First-principles data

| Formula | Space group | System | Functional | Electron effective mass m* [m0] |
|---|---|---|---|---|
| SnGe3Se2Te2 | R3m, #160 | - | N12 | 0.36 |
| BaPbSn2O6 | Pmm2, #25 | biaxial ε∥ = -3%, (010) plane | DFT-PBEsol | 0.25 |